Formula, Space group, Method, Calculated minimum vertical band gap [eV]
strontium scandium oxide (SrSc2O4), No. 12, HISS+SOC, 5.803